Task: estimate the r²SCAN result for CsLaRh4Si4 in P4/mmm.
Answer: formation energy -0.84 eV/atom

Task: estimate the r²SCAN result for the (20-1) facet of HfNb11N20 in Pm.
Answer: surface energy 1.13 J/m2